First-principles data

Within DFT-r2SCAN, the Mössbauer hyperfine parameters of 193Ir in intermetallic La2IrPd [P21/m] is found to have an Ir isomer shift relative to Ir metal of 2.57 mm/s.
Within DFT-r2SCAN, the Mössbauer hyperfine parameters of 193Ir in intermetallic NbMoRhIr [Pmmm] is found to have an Ir isomer shift relative to Ir metal of 1.32 mm/s.
The Mössbauer hyperfine parameters of 193Ir in intermetallic V5Ru2Ir [I4/mmm] was studied in DFT-r2SCAN, where its Ir isomer shift relative to Ir metal equals 2.06 mm/s.
The Mössbauer hyperfine parameters of 193Ir in intermetallic Y4Ir [I4/m] was studied in DFT-r2SCAN, where its Ir isomer shift relative to Ir metal equals 2.13 mm/s.